Ge3Sn4 (P-3m1)
functional: PBEsol
ΔH_f: 0.1 eV per atom

Cd2Hg2SSe3 (R3m)
functional: Stillinger-Weber (force field)
elastic stiffness coefficient c44: 23.12 GPa
isotropic Poisson ratio (VRH): 0.294
speed of sound (longitudinal, polycrystalline): 3.611 km s⁻¹
speed of sound (shear waves, polycrystal): 1.951 km s⁻¹
elastic-constant Debye temperature T_D: 215.6 K

URuGa5 (P4/mmm)
functional: GAM
remark: not the ground state
magnetization M: 0.4 Bohr magnetons per atom

ZrTa3Ga2 (Fmm2)
functional: PET-OMAD-S (machine-learned potential)
remark: without LO-TO splitting
maximum zone-center phonon frequency (no LO-TO splitting): 282 1/cm

Na2TlCl5 (I4mm)
functional: HSE06
density: 2.073 g/cc
average nearest-neighbor distance ⟨d_NN⟩: 2.572 angstrom
cell parameter a: 7.546 angstrom

Ti3Re8Al (P3m1), +3% biaxial strain in the (0001) plane
functional: rSCAN
remark: doubtful: the average over energy may be far from the value at the Fermi level itself, and can even change the other way
mean density of states in a window of roughly ±0.4 eV centred on E_F: 0.792 states/eV per atom

CuInSi2O6 (R3)
functional: M06-SX
calculated bandgap energy: 2.9 eV

PbTiTeO6 (P-6c2)
functional: HSE06
calculated bandgap energy: 2.9 eV

TiV2NbO8 (P2/m), pressurized to 5 GPa
functional: r2SCAN
cell parameter a: 4.584 angstrom
lattice parameter b: 2.967 angstrom
c-axis length: 9.161 angstrom
density: 4.940 g/cc
average nearest-neighbor distance ⟨d_NN⟩: 1.933 angstrom
smallest first-neighbour distance of oxygen: 1.888 angstrom

Zn5S3Se2 (R3m), under uniaxial strain of -1.5% in the [0001] direction
functional: Stillinger-Weber (force field)
volume: 21 Å³/atom

Zn5SeTe4 (Cm)
functional: GW (G₀W₀@r2SCAN)
calculated minimum vertical band gap: 2.339 eV

Ge4SeTe3 (Pm), under uniaxial strain of -1.6% in the [100] direction
functional: HSE12s
calculated bandgap energy: 0.5 eV

SnZn3Se3Te (R3m)
functional: MACE-MPA-0 (machine-learned potential)
remark: without LO-TO splitting
maximum zone-center phonon frequency (no LO-TO splitting): 215 1/cm

Y3ScGa4 (Im-3m)
functional: PBEsol
mean density of states in a window of roughly ±0.2 eV centred on E_F: 0.419 states/eV per atom

Cu2NiMoO6 (R3)
functional: SevenNet-0 (machine-learned potential)
G_Hill: 28.79 GPa
Hill Young's modulus E_H: 79.57 GPa
elastic stiffness coefficient c11: 181.7 GPa
elastic stiffness coefficient c12: 116.6 GPa
elastic stiffness coefficient c13: 74.19 GPa
elastic stiffness coefficient c33: 141.0 GPa

Sr3Ir (P6_322)
functional: r2SCAN+rVV10
calculated bandgap energy: 0.0 eV